Calculated properties

HSE06, of the electrons alone, at long wavelengths run on Hf2O5Zn [No. 63] finished: birefringence Δn = 0.039, index of refraction (n) = 1.908
HSE06, on the structure from r2SCAN+rVV10, of the electrons alone, at long wavelengths run on Ca4MnS5 [No. 82] finished: birefringence Δn = 0.001, index of refraction (n) = 1.893
B3LYP, of the electrons alone, at long wavelengths run on Zn2HfO4 [C2/m] finished: birefringence Δn = 0.080, index of refraction (n) = 1.904
HSE06, on the structure from r2SCAN+U, of the electrons alone, at long wavelengths run on Mg3NiO4 [No. 221] finished: birefringence Δn = 0.000, index of refraction (n) = 1.882
HSE06, on the structure from r2SCAN+U, of the electrons alone, at long wavelengths run on F6LiMnV [No. 150] finished: birefringence Δn = 0.001, index of refraction (n) = 1.532
r2SCANh, of the electrons alone, at long wavelengths run on Al3O14Si2Sr3Ta [No. 150] finished: birefringence Δn = 0.025, index of refraction (n) = 1.721
PBE0, of the electrons alone, at long wavelengths run on t-zirconia finished: birefringence Δn = 0.107, index of refraction (n) = 2.171; vs experiment: ZrO2 (baddeleyite, P21/c): size of the birefringence 0.07 (greatest minus least index); ZrO2 (tetragonal, P42/nmc): refractive index 2.05 (film, visible region, approximate)
r2SCANh, of the electrons alone, at long wavelengths run on O6Sc3Y [No. 206] finished: birefringence Δn = 0.000, index of refraction (n) = 1.987
r2SCANh, of the electrons alone, at long wavelengths run on AgAs2PbS5Tl [No. 2] finished: birefringence Δn = 0.250, index of refraction (n) = 2.687
r2SCANh, of the electrons alone, at long wavelengths run on AsInTeZn [No. 160] finished: birefringence Δn = 0.037, index of refraction (n) = 3.073
HSEsol, of the electrons alone, at long wavelengths run on Cd3BeTe4 [P-43m] finished: birefringence Δn = 0.000, index of refraction (n) = 2.685
r2SCANh, of the electrons alone, at long wavelengths run on indium dibromide [No. 52] finished: birefringence Δn = 0.089, index of refraction (n) = 1.917
r2SCANh, of the electrons alone, at long wavelengths run on CaAl2O4 [P21] finished: birefringence Δn = 0.014, index of refraction (n) = 1.643; vs experiment: CaAl2O4 (P21/c): size of the birefringence 0.02 (single crystal, at 589 nm), refractive index 1.643 (at 589 nm, single value)
r2SCANh, of the electrons alone, at long wavelengths run on AlGa2N3 [No. 36] finished: birefringence Δn = 0.032, index of refraction (n) = 2.182
r2SCANh, of the electrons alone, at long wavelengths run on AgO3Te [No. 11] finished: birefringence Δn = 0.120, index of refraction (n) = 2.146
r2SCANh, of the electrons alone, at long wavelengths run on BeS4Zn3 [No. 160] finished: birefringence Δn = 0.007, index of refraction (n) = 2.259